Computed values

[r²SCAN] amorphous multicomponent oxide with In, Ga and Zn cations in a mole ratio of 2:1:2, Ga atom (bonded to 4 O; to 5 O without the defect; 2.49 Å from the defect) at an O vacancy (charge 0; the missing O was bonded to 2 In, 1 Ga and 1 Zn; nearest metals Zn at 1.5 Å, In at 1.9 Å, Ga at 2.5 Å, In at 2.6 Å and Zn at 3.1 Å) (remark: not checked against measurements; a learned potential made the glass; with the core hole its sign may differ): initial-state Ga 1s core-level binding energy shift relative to the Ga average in the defect-free film = -0.02 eV, change in the atom's initial-state Ga 1s binding energy on introducing the defect = 0.13 eV
[a collision-limit estimate on r²SCAN-D4//PBE0-D3(BJ)] gas-phase reaction SnH3(iPr) → SnH3 + iPr (remark: not checked against measurements): upper bound on log10(k∞/s⁻¹) at 200 °C = -5.8, upper bound on log10(k∞/s⁻¹) at 300 °C = -1.5, upper bound on log10(k∞/s⁻¹) at 400 °C = 1.4
[rev-vdW-DF2] reaction 7/2 [Al(N(CH3)2)3]2(g) + 3 [CuCl]3(g) → Cu9Al4(s) + 3 AlCl3(g) + 21 CH3NCH2(g) + 21/2 H2(g) (remark: this method missed its lab check, putting depositions too far uphill): reaction energy without zero-point or thermal corrections = 23.19 eV, Gibbs reaction energy at 200 °C, all gases at 1 bar each = -1.40 eV, Gibbs reaction energy at 300 °C, all gases at 1 bar each = -5.70 eV, Gibbs reaction energy at 400 °C, all gases at 1 bar each = -10.02 eV
[scalar-relativistic r²SCAN] an isolated pair of neutral Ni and As atoms, lowest electronic state found, positive if the As end is positive: dipole moment at a separation of 0.25 Å = -1.14 D, dipole moment at a separation of 0.3 Å = 0.45 D, dipole moment at a separation of 0.35 Å = 0.02 D, dipole moment at a separation of 0.4 Å = 0.09 D, dipole moment at a separation of 0.45 Å = 2.37 D, dipole moment at a separation of 0.5 Å = 3.22 D
[PBE0-D3(BJ) on r²SCAN+rVV10 geometries] SiO₂ (amorphous), one Cl2 molecule, min.-energy site, 1 cell, d(center–nearest atom) = 3.02 Å in pristine glass, min. contact d(Cl···O) = 2.52 Å (remark: not checked against measurements; a learned potential made the glass): dissolution energy (referenced to the free gas, negative if favorable) = -0.26 eV
[TASK on r²SCAN+rVV10 geometries] shorted capacitor of (0001)-oriented wurtzite-type AlN with (001)-oriented, NbO₂-terminated SrNbO₃ electrodes, t = 8 cation planes, SrNbO₃ (Pm-3m perovskite) strained to film, abrupt, single-domain (remark: the same calculation in r2SCAN+rVV10 missed its lab check; the electrode is strained by up to 5.7%; an electrode reconstructed; includes any change in the interface's bonding): change in electron barrier height on polarisation reversal (pointing away from the electrode minus towards it) = 0.48 eV
[HSE06 on r²SCAN+rVV10 geometries] polar o-HfO₂ co-doped with cation-site La (3.12%) and anion-site F (1.56%), zero stress, single Hf₃₁LaO₆₃F SQS cell, homogeneous polarization switching with polar and spacer layers interchanged: theoretical Eg (at the transition state) = 6.62 eV
[r²SCAN+rVV10] wurtzite AlN with Lu on 8.33% of the cation sites, (0001) film at -1% biaxial strain, one quasi-random Al44Lu4N48 cell (remark: not checked against measurements): unit-cell parameter a = 3.125 Å, lattice parameter c = 5.044 Å
[r²SCAN with HSE06 band edges] rhombohedral aluminium trifluoride, Cr_Al, under the most favourable growth conditions for the dopant, Δμ_Cr = 0 eV and Δμ_Al = -3.01 eV relative to the elemental phases (remark: an unsure finite-size correction; not checked against measurements): defect formation energy of the +2 charge state for EF at the valence band edge = -3.04 eV
[ωB97M-V/SMD//B3LYP-D4] cleavage of the Si–C bond in Si(OSiH₃)₃-CH₃, a molecular model of low-k organosilicate glass, by aqueous H₃PO₄, direct mechanism with no adduct intermediate, 3 additional explicit waters, etchant concentration 1 mol/L (remark: this method missed its lab check): free energy of the pre-reaction complex with respect to the isolated reactants at 25 °C = 31.5 kJ/mol, Gibbs energy of the transition state relative to the separated reactants (Si-O forms, Si-C breaks and 2 H transfers, 25 °C) = 194.0 kJ/mol, relative Gibbs energy of the post-reaction complex (25 °C, separated reactants as zero) = -68.1 kJ/mol
[r²SCAN + defect scattering theory] Al2Lu [Fd-3m], interstitial Cl (remark: not checked against measurements): specific residual resistivity (dilute limit) = 33.0 μΩ cm per at.%
[r²SCAN] amorphous GaZnO_x (Ga/Zn = 1/1), O atom (neighbours Ga at 1.87 Å (which has 4 O), Ga at 1.89 Å (3 O), Ga at 1.93 Å (4 O); 2.81 Å from the defect) at an O vacancy (charge +1; the missing O was bonded to 2 Ga and 1 Zn; nearest metals Ga at 1.8 Å, Zn at 2.1 Å, Ga at 2.6 Å, Zn at 3.2 Å and Ga at 3.5 Å) (remark: a learned potential made the glass; this form is never the stable one in HSE06): s-orbital spin population in the atom's PAW sphere = 0.007 electrons, p-orbital spin population in the atom's PAW sphere = 0.040 electrons